Task: estimate the DFT (PBEsol) result for the orthorhombic HInO2 (100) surface [No. 31] (4.9 Å slab).
Answer: vertical distance between the film's topmost and bottommost nuclei 3.541 Å and min. internuclear distance 1.052 Å

Q: What does DFT (r2SCAN) give for Mo substituting for Ta in TaNbCo6 [Fm-3m] (1 in 4)?
A: The DOS within ~0.4 eV of E_F is 0.821 states/eV per atom.

Q: What does DFT (r2SCAN) give for orthorhombic MgZn4S4O [No. 44]?
A: The crystal density is 3.964 g/cm³, the average nearest-neighbor distance is 2.195 Å, the a-axis lattice constant is 3.719 Å, the b is 18.55 Å, the c is 5.224 Å and the average bond length from O to its 4 closest atoms is 2.042 Å.

Task: estimate the MEAM (force field) result for the bcc tungsten (110) surface (11.2 Å slab).
Answer: γ_surf 3.38 J/m^2
Experimentally, W (Im-3m) has a mean surface energy of 2.9 J/m².

Task: estimate the DFT (LDA) result for a neutral vacancy on the titanium sublattice in ε-dititanium nitride [No. 136] (nitrogen-rich, 24 atoms/cell) (remark: doubtful: it includes the strain energy of another functional's geometry).
Answer: E_f 1.81 eV

Task: estimate the PBE+D3(BJ) result for a neutral vacancy on the niobium sublattice (site 3 of 3) in monoclinic ordered Ta0.25Nb0.75S2 [No. 10] (periodic cell with 24 atoms).
Answer: average nearest-neighbor outward relaxation at the defect site -0.068 Å and maximum host-atom displacement 0.213 Å

Q: What does DFT (LDA) give for trigonal TiWC [No. 156] (remark: doubtful: it includes the strain energy of another functional's geometry)?
A: The formation energy from the elements is -0.50 eV/atom.

Task: estimate the WC result for the orthorhombic Fe2PtNi (110) surface [No. 47] (8.6 Å slab) (remark: doubtful: it includes the strain energy of another functional's geometry).
Answer: γ_surf 2.46 J/m^2

Q: What does DFT (PBE) give for the (010) surface of CsCrCl3 [C2/m] (14.2 Å film) (remark: not the ground state; doubtful: it includes the strain energy of another functional's geometry)?
A: The γ_surf is 0.21 J/m^2.

Q: What does DFT (PBE) give for the rutile tin dioxide (001) surface [No. 136] (6.5 Å slab)?
A: The γ_surf is 1.60 J/m^2.

Q: What does DFT (LDA) give for a tin-for-indium substitution in trigonal InGaAlAs3 [No. 156] (site fraction 1/4) (remark: doubtful: it includes the strain energy of another functional's geometry)?
A: The energy of substitution is 0.81 eV.

Task: estimate the PET-OMat-S (machine-learned potential) result for tetragonal Mn2PdNi [No. 123].
Answer: lowest zone-centre optic mode frequency (negative when imaginary) 124.3 cm-1

Q: What does vdW-DF-cx give for a neutral vacancy on the germanium sublattice (site 3 of 3) in triclinic ordered Si0.625Ge0.375 [No. 1] (germanium-rich, 32 atoms/cell) (remark: doubtful: it includes the strain energy of another functional's geometry)?
A: The E_f is 2.40 eV.

Task: estimate the SevenNet-l3i5 (machine-learned potential) result for the B1 rubidium bromide (110) surface (4.8 Å slab).
Answer: γ_surf 0.14 J/m^2

Task: estimate the PW91 result for the orthorhombic MnCoNi2 (110) surface [No. 47] (8.3 Å slab).
Answer: work function φ 4.42 eV

Task: estimate the rev-vdW-DF2 result for monoclinic ordered Hf0.5Zr0.5Sn2S4Se2 [No. 8] (remark: doubtful: it includes the strain energy of another functional's geometry).
Answer: mixing enthalpy with respect to P3m1 HfSn2S4Se2 and P3m1 ZrSn2S4Se2 0.196 meV/atom